First-principles data

MoPd on top of a-ZrO2 by DFT-r2SCAN (remark: a learned potential made the glass; this method failed a lab check: effective work function on HfO₂) -> EWF 4.38 eV
junction between In0.1875Ga0.8125As0.3125Sb0.6875 and indium arsenide, pseudomorphic on InAs(110) by HSE06 with spin–orbit coupling -> conduction band step from In0.1875Ga0.8125As0.3125Sb0.6875 to InAs -0.497 eV, valence band step from InAs to In0.1875Ga0.8125As0.3125Sb0.6875 0.494 eV, calculated band gap of In0.1875Ga0.8125As0.3125Sb0.6875 0.303 eV, calculated band gap of InAs 0.300 eV
aluminum(111) (Fm-3m) on top of indium bismuthide (001) (P4/nmm) by r2SCAN+rVV10 -> W_sep 0.650 J m⁻², shortest distance across the interface 2.99 Å, junction contact potential -0.367 eV
BaAgP(10-10) (P6_3/mmc) on top of silver indium telluride (001) (I-42d) by r2SCAN+rVV10 -> W_sep 1.02 J m⁻², shortest distance across the interface 2.51 Å, interface dipole potential -1.54 eV
tungsten disulfide (0001) (P6_3/mmc)/rubidium hydride (100) (Fm-3m) by r2SCAN+rVV10 with HSE06 band edges -> valence band step from RbH to WS2 -0.613 eV, conduction band step from RbH to WS2 -3.01 eV
thallium fluoride (100) (Pbcm) on top of copper niobium sulfide (110) (P-43m) by r2SCAN+rVV10 -> shortest distance across the interface 1.94 Å
Bi2TeS2 [R3m] by r2SCAN+D4 -> E_form -0.4 eV per atom
zinc aluminate (110) (Fd-3m) on top of sodium iodide (110) (Fm-3m) by r2SCAN+rVV10 -> W_sep 0.633 J m⁻², shortest distance across the interface 2.17 Å, interface dipole potential 0.755 eV
chromium(110) (Im-3m) on top of AlInAs2(100) (P-4m2) [zincblende (110)] by r2SCAN+rVV10 -> shortest distance across the interface 2.50 Å, interface dipole potential 0.617 eV
AlInAs2(100) (P-4m2) [zincblende (110)]/barium ditelluride (101) (I4/mcm) by r2SCAN+rVV10 with HSE06 band edges -> valence band step from BaTe2 to AlInAs2 -0.182 eV, conduction band step from BaTe2 to AlInAs2 0.136 eV
I41/a BaWO4(001) on Pa-3 RuS2(100) by r2SCAN+rVV10 -> W_sep 1.22 J m⁻², shortest distance across the interface 2.25 Å, interface dipole potential -1.01 eV
TiSi on BeTe(110) by r2SCAN with HSE06 band edges (remark: this method failed a lab check: a barrier's change between two contacts on one III–V crystal; this method failed a lab check: a barrier's change between two nitrides or other such compounds on Si or Ge) -> n-SBH 1.42 eV, p-SBH 0.992 eV